First-principles data

compound  symmetry  system  theory  remark  result
gaseous CCl3Br  -  name: bromotrichloromethane  CCSD(T)//ωB97X-D3(BJ)  not checked against measurements  adiabatic ionisation energy (cation relaxes to weakly associated fragments) 10.13 eV; electron affinity (adiabatic) 1.39 eV; vertical detachment energy (VDE) of the anion 2.83 eV
clean (100)-oriented TiN surface  -  reaction [C2H3O2]* + Ru(C6H6)(chd) → [C2H3O2]Ru(C6H6)* + chd (Ru(C6H6)(chd) = (benzene)(1,3-cyclohexadiene)ruthenium) at a full inhibitor layer of acetic acid (bound by AcOH → C2H3O2* + ½ H2; 5.6 per nm²), surface cell area 1.78 nm², p = 10 Pa  transition-state theory on rev-vdW-DF2//r2SCAN+rVV10  not checked against measurements; a spectator ligand has slipped on or left its metal; with estimated vibrations  Arrhenius activation energy for desorption of the gaseous product at 250 °C 0.38 eV; 250 °C desorption rate constant of the gaseous product, as log10(k/s⁻¹) 12.2
bare Rh(111) slab  -  surface Rh atom (bonded to 9 Rh, and to N of the adsorbate; 0.2 Å above the adsorbate-free surface's top heavy atom) beside reacted N2O (split into N2 (on Rh) and O (on Rh)), coverage = 1.01/nm2  r2SCAN on r2SCAN+rVV10 geometries  other products may be lower  Bader charge on Rh in the ground state 0.15 e; Bader charge of Rh with the core hole (hole charge included) 0.02 e
rearranged configuration of clean monoclinic HfO<sub>2</sub>(001) after HBr adsorption at 8.5 molecules/nm²  -  simulation cell with a 1.05 nm² cross-section parallel to the surface  r2SCAN+rVV10  a rebuilt layer, which a real surface needn't reach; from a provisional projection  ⟨ICOHP⟩ of Br–Hf bonds, added Br bound to 1 Hf -4.27 eV; average covalent bond order ICOBI between Br and Hf for newly added Br bonded to 1 Hf 0.82
Mo<sub>3</sub>Si (trimolybdenum silicide)  #223  random vacancies on the Si sublattice, 48% of Si sites, equivalent to 12.0 per 100 total lattice sites  DFT (PBEsol)  -  density of states at the Fermi level 0.71 states/(eV atom)
F/Si(100)-(2×1) (1 ML, one F per dimer atom)  -  Al atom (in AlCl2; bonded to 2 Cl, and to 2 F of the surface) of reacted AlCl3 (split into AlCl2F (with F from the slab, on F) and Cl (on Si)), coverage = 0.85/nm2  r2SCAN+rVV10  other products may be lower  shortest Al-Cl bond distance 2.07 Å; longest Al–Cl bond length 2.13 Å; minimum Al–F bond distance to the substrate 1.68 Å; largest Al(adsorbate)–F(surface) bond distance 1.93 Å; z coordinate relative to the highest non-hydrogen atom of the slab without adsorbate 0.6 Å
gas-phase reaction [Sc(SiH3)3]2 → 2 Sc(SiH3)3  -  -  a collision-limit estimate on ωB97M-V//PBE0-D3(BJ)  not checked against measurements; unsure, as CCSD(T) disagrees  log10 of the upper-bound first-order rate constant (s⁻¹) in the high-pressure limit at 200 °C -13.9; log10 of the upper-bound first-order rate constant (s⁻¹) in the high-pressure limit at 300 °C -7.5; log10 of the upper-bound first-order rate constant (s⁻¹) in the high-pressure limit at 400 °C -3.0
WC  P-6m2  O migration by the interstitial mechanism  PBEsol on rescaled r2SCAN geometries  not checked against measurements; a lower path may have been missed  migration energy for three-dimensional diffusion excluding zero-point energy 2.80 eV; activation energy for three-dimensional migration including r2SCAN zero-point energy 2.75 eV
F–P bond scission of PF* to F* + P* over the Al/Rh termination of RhAl(110)  -  -  RPBE//rev-vdW-DF2  the path may rise further; only an estimate, as no saddle converged  E<sub>TS</sub> − E<sub>IS</sub>, with the adsorbed reactant as initial state 0.15 eV
H<sub>2</sub>O adsorbed on the fluorinated wurtzite ZnO(10-10) surface with a surface F density of 11.9 nm⁻²  -  0.75 intact molecules per nm²  r2SCAN+rVV10  the surface is metastable, as it has a lower form  surface distortion energy 0.51 eV; adsorbate deformation energy 0.06 eV; interaction energy between the deformed adsorbate and the deformed surface -1.45 eV; dispersion component of the adsorption energy from the nonlocal correlation functional -0.12 eV; change in zero-point energy upon adsorption 0.11 eV; harmonic wavenumber of the highest-frequency adsorbate mode 3809 cm^-1
polar orthorhombic HfO<sub>2</sub> (space group Pca2_1) with 3.12% of the cations replaced by V and 1.56% of the anions replaced by N  -  no applied stress, one SQS realization with cell contents Hf<sub>31</sub>VO<sub>63</sub>N  DFT (LDA)  not checked against measurements  theoretical band gap (counting any defect levels) 2.17 eV
N_O defect in a-In-Ga-Zn-O with a cation ratio of In:Ga:Zn = 3:2:1  -  O site with Ga–O = 1.82 Å, Zn–O = 1.88 Å and In–O = 2.14 Å before defect formation  DD-PBE0  a learned potential made the glass; not checked against measurements, and a related check on crystals missed; one site in one model  transition level ε(+1/−1) measured down from the CBM 0.33 eV; transition level ε(+1/−1) measured from the VBM 2.95 eV